DFT results

titanium chromium oxide TiCrO4 (space group Pmn21, #31), (100) surface plane, 7.3 Å thin film / DFT (r2SCAN) (remark: doubtful: it includes the strain energy of another functional's geometry) / γ_surf: 1.3 J m⁻²
wurtzite gallium(III) phosphide (space group P63mc, #186), (11-20) surface plane, 5.8 Å thin film / revPBE / γ_surf: 0.6 J m⁻²; vs lab value: GaP (F-43m): surface energy 0.94 J/m² ((110) face, fracture energy, fracture experiments)
NbTaMo2 (space group Fm-3m), (110) surface, 6.8 Å film / WC (remark: doubtful: it includes the strain energy of another functional's geometry) / γ_surf: 3.0 J m⁻²
gallium aluminum nitride Ga2AlN3 (space group P3m1, #156), (11-20) surface plane, 9.5 Å thin film / DFT-LDA (remark: doubtful: it includes the strain energy of another functional's geometry) / γ_surf: 2.4 J m⁻²
t-zirconium oxide, (100) surface plane, 3.6 Å thin film / DFT (PBEsol) / γ_surf: 0.9 J m⁻²; vs lab value: ZrO2 (tetragonal, P42/nmc): mean surface energy 0.9 J/m² (powder, nanostructure, surface enthalpy, nanocrystalline, area from XRD crystallite size, oxide melt solution calorimetry)
BiSi2NbO8 (space group I-4m2, #119), (100) surface plane, 6.8 Å thin film / DFT (PBEsol) / γ_surf: 0.5 J m⁻²
InGaAs2 (space group P3m1), (11-20) surface, 8.3 Å film / DFT (PBEsol) / γ_surf: 0.5 J m⁻²
wurtzite zinc(II) oxide, (10-10) surface plane, 5.7 Å thin film / DFT (r2SCAN) / γ_surf: 1.0 J m⁻²
Na4SSe (space group P4/mmm, #123), (101) surface plane, 3.8 Å thin film / AM05 / γ_surf: 0.3 J m⁻²
C11b niobium disilicide (space group I4/mmm, #139), (001) surface plane, 16.3 Å thin film / PET-OMat-S (machine-learned potential) / γ_surf: 1.8 J m⁻²
intermetallic NiCu3 (space group R-3m, #166), (11-20) surface plane, 6.2 Å thin film / DFT-LDA / γ_surf: 2.4 J m⁻²
LiNbS3 (space group R3c), (11-20) surface, 9.5 Å film / SevenNet-l3i5 (machine-learned potential) / γ_surf: 0.3 J m⁻²
MoGe2 (space group Pnma), (001) surface, 4.3 Å film / DFT-LDA (remark: doubtful: it includes the strain energy of another functional's geometry) / γ_surf: 2.5 J m⁻²
intermetallic ScSn3 (space group P63/mmc, #194), (0001) surface plane, 11.3 Å thin film / DFT-LDA (remark: doubtful: it includes the strain energy of another functional's geometry) / γ_surf: 0.6 J m⁻²
silver thallium telluride AgTlTe (space group Pnma, #62), (010) surface plane, 9.9 Å thin film / DFT (PBE) / γ_surf: 0.2 J m⁻²
Heusler VMn2Al (space group Fm-3m, #225), (110) surface plane, 6.2 Å thin film / r²SCAN+rVV10 (remark: doubtful: it includes the strain energy of another functional's geometry) / γ_surf: 2.2 J m⁻²